Computed values

Ge, hydrogen interstitial adjacent to a single vacancy, N↑ − N↓ equivalent to 1 μB at q = 0 and 0 μB at q = -1 / HISS (remark: the spin is unsure; a lower electronic state was found; such values missed their lab check) / Eem for electron capture at q = 0 (vertical, if radiative) 0.43 eV / Franck-Condon photoionization energy for electron release from charge -1 0.86 eV / vertical emission energy for recombination of a valence band hole with the defect in charge state -1 0.20 eV / vertical absorption energy for exciting a valence band electron to the defect at charge 0 0.63 eV
baddeleyite-type HfO2, hafnium-site tin, N↑ − N↓ equivalent to 1 μB at q = -1 and 0 μB at q = -2 / DD-r²SCAN (remark: one charge is never the lowest (negative U); such values missed their lab check) / Eem for electron capture at q = -1 (vertical, if radiative) 0.52 eV / Franck-Condon photoionization energy for electron release from charge -2 2.93 eV
alpha-Al2O3, aluminum-site iridium, N↑ − N↓ equivalent to 1 μB at q = +1 and 0 μB at q = 0 / HISS (remark: such values missed their lab check) / Eem for electron capture at q = +1 (vertical, if radiative) 5.50 eV / Franck-Condon photoionization energy for electron release from charge 0 7.61 eV / vertical emission energy for recombination of a valence band hole with the defect in charge state 0 1.84 eV / vertical absorption energy for exciting a valence band electron to the defect at charge +1 3.95 eV
Si, nitrogen on a lattice site, N↑ − N↓ equivalent to 0 μB at q = +1 and 1 μB at q = 0 / HSE06 hybrid DFT (remark: such energies were too low in their lab check) / Eem for electron capture at q = +1 (vertical, if radiative) 0.39 eV / Franck-Condon photoionization energy for electron release from charge 0 1.13 eV / vertical absorption energy for exciting a valence band electron to the defect at charge +1 0.75 eV
GaN, nitrogen vacancy adjacent to gallium-site indium, N↑ − N↓ equivalent to 1 μB at q = +2 and 0 μB at q = +1 / HSE06 hybrid DFT (remark: such energies were too low in their lab check) / Eem for electron capture at q = +2 (vertical, if radiative) 2.32 eV / vertical absorption energy for exciting a valence band electron to the defect at charge +2 0.90 eV
alpha-quartz SiO2 (P3221), interstitial Au, net spin 0 μB at charge +1 and 1 μB at charge 0 / r2SCAN meta-GGA (remark: one charge is never the lowest (negative U); such energies were too low in their lab check) / Eem for electron capture at q = +1 (vertical, if radiative) 0.57 eV / Franck-Condon photoionization energy for electron release from charge 0 4.17 eV / vertical emission energy for recombination of a valence band hole with the defect in charge state 0 2.44 eV / vertical absorption energy for exciting a valence band electron to the defect at charge +1 6.04 eV
beta-Ga2O3 (C2/m), Ag on Ga's site, on the Ga site with 6 O neighbours at a mean 2.00 Å, net spin 2 μB at charge 0 and 1 μB at charge -1 / HSE06 hybrid DFT (remark: such energies were too low in their lab check) / Eem for electron capture at q = 0 (vertical, if radiative) 0.89 eV / Franck-Condon photoionization energy for electron release from charge -1 2.89 eV
4H-SiC, silicon-site gallium, Si_h site, net magnetic moment 1 μB when the charge is 0 and 0 μB when it is -1 / DD-r²SCAN (remark: such values missed their lab check) / Eem for electron capture at q = 0 (vertical, if radiative) 2.81 eV / vertical absorption energy for exciting a valence band electron to the defect at charge 0 0.69 eV
monoclinic InGaZnO4 (P2/m), zinc on the indium site, cation-ordered structure, In site coordinated by 6 O, average distance 2.19 Å, total magnetic moment 2 μB for q = +1 and 1 μB for q = 0 / HISS (remark: such values missed their lab check) / Eem for electron capture at q = +1 (vertical, if radiative) 1.70 eV / vertical absorption energy for exciting a valence band electron to the defect at charge +1 2.34 eV
β-Si3N4 (P63/m), vacancy of N next to a vacancy of Si, on the N site with 3 Si neighbours at a mean 1.73 Å, net spin 2 μB at charge +1 and 1 μB at charge 0 / r2SCAN meta-GGA (remark: such energies were too low in their lab check) / Eem for electron capture at q = +1 (vertical, if radiative) 3.88 eV / vertical absorption energy for exciting a valence band electron to the defect at charge +1 1.11 eV
monoclinic ZrO2 (P21/c), Hg on Zr's site, net spin 1 μB at charge -1 and 0 μB at charge -2 / HSE06 hybrid DFT (remark: one charge is never the lowest (negative U); the host also self-traps holes; such energies were too low in their lab check) / vertical emission energy for recombination of a valence band hole with the defect in charge state -2 0.53 eV / vertical absorption energy for exciting a valence band electron to the defect at charge -1 2.32 eV
zinc blende SiGe, silicon-site cobalt, ordered alloy, total magnetic moment 2 μB for q = -1 and 3 μB for q = -2 / r2SCAN meta-GGA (remark: such energies were too low in their lab check) / Eem for electron capture at q = -1 (vertical, if radiative) 0.12 eV / Franck-Condon photoionization energy for electron release from charge -2 0.25 eV / vertical emission energy for recombination of a valence band hole with the defect in charge state -2 0.52 eV / vertical absorption energy for exciting a valence band electron to the defect at charge -1 0.66 eV
bixbyite In2O3 (Ia-3), indium-site aluminum, In site, CN = 6 (O), d_avg = 2.19 Å, M = 1 μB (q = +1), 0 μB (q = 0), metastable at q = 0 / r2SCAN meta-GGA (remark: such energies were too low in their lab check) / Eem for electron capture at q = +1 (vertical, if radiative) 0.56 eV
monoclinic HfZrO4 (Pc), oxygen vacancy, at an O site coordinated by 2 Hf and 2 Zr (mean distance 2.19 Å), magnetic moment 0 μB in charge state 0 and 1 μB in charge state -1, metastable configuration in charge state 0 / r2SCAN meta-GGA (remark: the host also self-traps holes; such energies were too low in their lab check) / vertical emission energy for recombination of a valence band hole with the defect in charge state -1 3.45 eV